First-principles data

HSE06+BSE run on SrSiO3 in Pm-3m, +3% uniaxial strain along [110], other dimensions held finished: index of refraction n at a wavelength of 589 nm accounting for electron-hole attraction = 2.010; vs experiment: unstrained SrSiO3 (monoclinic): refractive index 1.637 (at 589 nm, larger of two listed indices)
DFT (r2SCAN) run on Ga4 Se7 Sr1 in C2/c, monoclinic finished: average distance from the Se site to the atoms in its nearest-neighbour shell = 2.414 Å
MACE-MPA-0 (machine-learned potential) run on SiGe3 in R3m finished: V/N = 23 Å^3/atom
DFT-PBEsol run on O4 Pt1 Ti1 in I41md, tetragonal finished: lowest zone-centre optic mode frequency (negative when imaginary) = 101.5 cm^-1